According to r2SCAN, Sr on Hf's site next to Ta on Hf's site in monoclinic HfO2 (P21/c) (charge -1) has a Bader charge of O (one atom 3.2 Å from the defect's centre) of -1.33 e, a Bader charge of O (one atom 3.3 Å from the defect's centre) of -1.35 e, a Bader charge of O (one atom 3.4 Å from the defect's centre) of -1.33 e, a Bader charge of O (one atom 3.6 Å from the defect's centre) of -1.34 e, a Bader charge of Hf (one atom 3.7 Å from the defect's centre) of 2.62 e and a Bader charge of O (one atom 3.8 Å from the defect's centre) of -1.33 e.
At the PBEsol level, the band of the symmetric C-H stretch of CH3 bonded to Si (2 modes per cell) at the reacting site after the step O-H* + SiMe3(NEt2) → O-SiMe2(NEt2)* + CH4 on alpha-cristobalite SiO$_2$ (101) surface carrying 4.9 × 10¹⁴ single silanols/cm² (in-plane cell area of 1.6 nm²) (remark: not checked against measurements; the product may have lower forms) shows an infrared intensity (per cell, field normal to the surface) of 6.3 km/mol.